Simulation summary

[PBEsol on HSE06 geometries] diamond cubic Si (Fd-3m), vacancy of Si, charge +1, spin 1/2, about D2d symmetry, nucleus: Si with 4 Si at 2.35 to 2.41 Å, 2.39 Å from the atom with the most spin, mean of 4 alike (remark: the ground state is unsure; may not be the lowest state of this charge; not fully relaxed; not the lowest state that a search found): net spin on the atom (in its Voronoi cell) = 0.002 electrons